Computed values

HISS predicts that O vacancy in the vicinity of the a-InGaZnO₄/a-SiO₂ interface (in the amorphous SiO₂, 5.6 Å away from interface 1) (remark: one site in one model; one charge is only metastable; the same calculation in HSE06 missed its lab check) has an ε(+2/+1) − E_VBM, a-InGaZnO₄ of 3.97 eV and an ε(+1/0) − E_VBM, a-InGaZnO₄ of 4.44 eV.

harmonic transition-state theory on optB88-vdW//rev-vdW-DF2 predicts that the reaction Ru(C2H5)Cp(CO)2* → Ru(C2H4)Cp(CO)2* + H* on Ru(0001) precovered with 3.8 NH per nm² (surface cell area 1.59 nm²) (remark: the same calculation in rev-vdW-DF2 missed its lab check on clean surfaces' barriers; may be too fast, as any rise to the separated fragments isn't counted) has a lg(k_fwd/s⁻¹) at 200 °C of 3.7, a lg(k_fwd/s⁻¹) at 300 °C of 5.3, a lg(k_fwd/s⁻¹) at 400 °C of 6.5 and a decadic logarithm of the reactive sticking coefficient at 300 °C in the absence of blocking by the layer of 0.0.